formula  symmetry  method  remark  result
Na2LaBiTeS3  Pm  DFT-PBEsol  doubtful  effective mass of electrons 0.31 m0
ScPb  P2_1/m  r2SCAN+SOC  -  density of states within about 0.4 eV of the Fermi energy 0.597 states/eV per atom